Simulation summary

CuInP2S6-type monolayer of CuGaP2Se6 in its polar form, the polar form is taken with its dipole pointing up, in an applied vertical field D/ε0, positive upward, atoms held fixed, steps are vacuum above minus below, without the applied field's own drop
functional: HSE06 on r2SCAN+rVV10 geometries
remark: not checked against measurements
electrostatic potential jump at a displacement field of -2 V/nm: -721.2 mV
electrostatic potential jump at a displacement field of 0 V/nm: 358.7 mV
electrostatic potential jump at a displacement field of 2 V/nm: 1438.7 mV